- Co-Ag compound Co2Ag (No. 140): DFT-PBEsol formation energy from the elements 0.81 eV/atom
- lanthanum hafnium phosphide LaHfP2 (No. 166): DFT-PBEsol formation energy from the elements -1.46 eV/atom
- AlAsGaSb (No. 156): DFT-PBEsol formation energy from the elements -0.17 eV/atom
- rubidium aluminum bismuth hydride RbAlBiH (No. 160): PET-OMAD-S (machine-learned potential) formation energy from the elements -0.24 eV/atom
- NO2PbTa (No. 74): BLYP (remark: doubtful: it includes the strain energy of another functional's geometry) formation energy from the elements -1.75 eV/atom
- gold silver antimonide Au2AgSb (No. 123): DFT (r2SCAN) formation energy from the elements 0.06 eV/atom
- MoPt4Ni3 (I4/mmm): PET-OMat-S (machine-learned potential) formation energy from the elements -0.17 eV/atom
- Nb-Pt-Al compound Nb2PtAl3 (No. 166): DFT (r2SCAN) formation energy from the elements -0.75 eV/atom
- Sr-Li-Ag compound SrLi2Ag (No. 63): SOGGA formation energy from the elements -0.10 eV/atom
- Pd2AuCuSn4 (P312): DFT-PBEsol formation energy from the elements -0.34 eV/atom
- GeIn2SnTe4 (No. 10): DFT (r2SCAN) formation energy from the elements -0.24 eV/atom
- 3R-CuO2Sc: hybrid DFT (HSE06) formation energy from the elements -2.55 eV/atom
- Pb3S2Se4Sn3 (No. 164): optB88-vdW (remark: doubtful: it includes the strain energy of another functional's geometry) formation energy from the elements -0.56 eV/atom
- V6AlSn (Pm-3): DFT-PBEsol formation energy from the elements -0.12 eV/atom
- Ti-Nb-Co-Cu compound TiNb2CoCu6 (No. 99): SCAN (remark: doubtful: it includes the strain energy of another functional's geometry) formation energy from the elements 0.02 eV/atom
- NiAgCu2In2 (P3m1): PET-OMat-S (machine-learned potential) formation energy from the elements 0.01 eV/atom
- Nb-Mo-Pt-Al compound NbMo4PtAl2 (No. 6): DFT (r2SCAN) formation energy from the elements -0.27 eV/atom
- V-Ru-Pd compound VRuPd2 (No. 123): DFT-PBEsol formation energy from the elements -0.14 eV/atom
- PSi (No. 12): OFR2 (remark: doubtful: it includes the strain energy of another functional's geometry) formation energy from the elements -0.15 eV/atom [measured: PSi (Cmc21): formation enthalpy -15 kcal/mol]
- AgAsF4 (No. 123): hybrid DFT (HSE06) formation energy from the elements -1.55 eV/atom
- Pb4Zr3O10 (I4/mmm): hybrid DFT (HSE06) formation energy from the elements -2.33 eV/atom
- SSiSr3 (No. 221): MS2 formation energy from the elements -0.81 eV/atom
- MoNb3Se2Te6 (No. 156): SevenNet-0 (machine-learned potential) (remark: doubtful: it includes the strain energy of another functional's geometry) formation energy from the elements -0.55 eV/atom
- hafnium chromium niobium carbide HfCrNb2C4 (No. 12), magnetic ordering: ferromagnetic: MS-PBEl (remark: doubtful: it includes the strain energy of another functional's geometry) formation energy from the elements -0.45 eV/atom